Crystal  Case  Theory  Remark  Result
the reaction MoCp(NO)* → Mo(NO)* + (Cp)* on Mo(321)  -  r²SCAN+rVV10//rev-vdW-DF2  the same calculation in rev-vdW-DF2 missed its lab check; DFT didn't follow the whole path  activation energy from the adsorbed reactant 0.90 eV
elementary step BH2OC(CF3)(CHC(CF3)(O))* → BHOC(CF3)(CHC(CF3)(O))* + H* over the Ir(111) slab  -  optB88-vdW//rev-vdW-DF2  the same calculation in rev-vdW-DF2 missed its lab check; a bond is so stretched that an adsorbate may be little more than its pieces; the saddle has no imaginary mode on a rigid slab; the barrier may be too low, as DFT didn't follow the whole path; the barrier may be far too high, as the path may not begin at the reactant's lowest pose  activation energy from the adsorbed reactant 0.36 eV
the reaction BN* → B* + N* on Al-terminated RuAl(100)  -  rev-vdW-DF2  this method missed its lab check  activation energy from the adsorbed reactant 2.22 eV
CH3CH2CH2C(a) → CH3CH2CHC(a) + H(a) on the Ru(0001) facet  -  rev-vdW-DF2  this method missed its lab check  activation energy from the adsorbed reactant 0.32 eV
the reaction HCOOH* → HCOO* + H* on Rh(111) precovered with 4.0 CH3C per nm²  1.01 nm² cell  r²SCAN+rVV10//rev-vdW-DF2  the same calculation in rev-vdW-DF2 missed its lab check on clean surfaces' barriers; the slab's lower magnetic state isn't used  activation energy from the adsorbed reactant 0.25 eV; reverse activation barrier from the separately adsorbed products 1.05 eV; coverage-induced shift of the transition-state energy from its clean-surface value, both relative to the gas phase -0.14 eV
reaction SiOH* → OH* + Si* on Si-terminated tetragonal MoSi2(112)  -  optB88-vdW//rev-vdW-DF2  the same calculation in rev-vdW-DF2 missed its lab check; the surface itself rearranges  activation energy from the adsorbed reactant 0.60 eV
fragmentation of surface-bound CH3NC into surface-bound CH3N and a carbon adatom on the silicon-terminated (021) face of C49 TiSi2 (axes chosen so that a < c < b)  -  r²SCAN+rVV10//rev-vdW-DF2  the same calculation in rev-vdW-DF2 missed its lab check  activation energy from the adsorbed reactant 0.82 eV